Calculated properties

Q: What does r2SCAN and r2SCAN+rVV10 give for Sn2P2Se6 (Pc)?
A: The electronic permittivity is 9.35, the ionic permittivity is 19.2, the refractive index is 3.06, the birefringence is 0.130, the reflectance below the gap is 0.257 and the electronic polarisability is 46.0 Å³ per formula unit.

Q: What does hybrid DFT (HSE06) give for C12H16CoN2O8 (#44)?
A: The electronic permittivity is 2.73, the refractive index is 1.65, the birefringence is 0.171, the reflectance below the gap is 0.060 and the electronic polarisability is 29.5 Å³ per formula unit.

Task: estimate the hybrid DFT (HSE06) result for F8 Mg1 Pd2 (#12).
Answer: electronic permittivity 3.18, refractive index 1.78, birefringence 0.279, reflectance below the gap 0.079 and electronic polarisability 13.6 Å³ per formula unit

Task: estimate the DFT (r2SCAN) result for magnesium pyrovanadate (#2).
Answer: electronic permittivity 3.76, ionic permittivity 8.06, refractive index 1.94, birefringence 0.155, reflectance below the gap 0.102 and electronic polarisability 15.2 Å³ per formula unit

Q: What does hybrid DFT (HSE06) give for Fe1 O3 Rb3 (#12)?
A: The electronic permittivity is 2.99, the refractive index is 1.73, the birefringence is 0.131, the reflectance below the gap is 0.071 and the electronic polarisability is 13.5 Å³ per formula unit.

Q: What does r2SCAN+U and HSE06 give for Ba1 F7 Fe1 Zn1 (#14)?
A: The electronic permittivity is 2.44, the ionic permittivity is 7.78, the refractive index is 1.56, the birefringence is 0.022, the reflectance below the gap is 0.048 and the electronic polarisability is 10.2 Å³ per formula unit.

Q: What does r2SCAN and r2SCAN+rVV10 give for BaAs (P-62m)?
A: The electronic permittivity is 7.30, the ionic permittivity is 5.57, the refractive index is 2.70, the birefringence is 0.451, the reflectance below the gap is 0.211 and the electronic polarisability is 11.6 Å³ per formula unit.

Q: What does hybrid DFT (HSE06) give for Bi3NbO7 (C2221)?
A: The electronic permittivity is 5.89, the refractive index is 2.43, the birefringence is 0.056, the reflectance below the gap is 0.173 and the electronic polarisability is 24.2 Å³ per formula unit.

Q: What does hybrid DFT (HSE06) give for O6 Sc1 Sr2 W1 (#148)?
A: The electronic permittivity is 5.16, the refractive index is 2.27, the birefringence is 0.030, the reflectance below the gap is 0.151 and the electronic polarisability is 17.9 Å³ per formula unit.

Task: estimate the r2SCAN and r2SCAN+rVV10 result for struvite-type TlMgAsO4·6H2O (remark: has imaginary modes).
Answer: electronic permittivity 2.63, refractive index 1.62, birefringence 0.009, reflectance below the gap 0.056, electronic polarisability 20.1 Å³ per formula unit and highest polar longitudinal frequency 3539 cm-1

Q: What does hybrid DFT (HSE06) give for Mg6 O8 V1 (#225)?
A: The electronic permittivity is 3.27, the refractive index is 1.81, the birefringence is 0.000, the reflectance below the gap is 0.083 and the electronic polarisability is 15.2 Å³ per formula unit.

Q: What does DFT (r2SCAN) give for strontium titanium oxide (#99) (remark: has imaginary modes)?
A: The electronic permittivity is 5.53, the refractive index is 2.35, the birefringence is 0.038, the reflectance below the gap is 0.163, the electronic polarisability is 8.58 Å³ per formula unit and the highest polar longitudinal frequency is 781 cm-1.
Measurements on SrTiO3 (Pm-3m) find an electronic permittivity of 6.2 (square of refractive index) and a refractive index of 2.41 (visible light). Measurements on SrTiO3 (phase not stated) find a size of the birefringence of 0.0024 (single crystal, fully 18O-substituted, approximate low-temperature maximum, under 1.40 kV/cm along [110], rotating analyzer).

Task: estimate the hybrid DFT (HSE06) result for CaHf(SO4)3 (R3c).
Answer: electronic permittivity 2.34, refractive index 1.53, birefringence 0.004, reflectance below the gap 0.044 and electronic polarisability 20.0 Å³ per formula unit

Task: estimate the DFT (r2SCAN) result for barium metavanadate (#21).
Answer: electronic permittivity 3.60, refractive index 1.90, birefringence 0.081, reflectance below the gap 0.096, electronic polarisability 15.7 Å³ per formula unit and highest polar longitudinal frequency 1031 cm-1

Q: What does r2SCAN and PBEsol+U give for Ba4ZrRu3O12 (R-3m)?
A: The electronic permittivity is 9.68, the refractive index is 3.11, the birefringence is 1.266, the reflectance below the gap is 0.264 and the electronic polarisability is 49.9 Å³ per formula unit.

Task: estimate the hybrid DFT (HSE06) result for bismuth manganese oxynitrate (#149).
Answer: electronic permittivity 5.56, refractive index 2.36, birefringence 0.300, reflectance below the gap 0.164 and electronic polarisability 40.0 Å³ per formula unit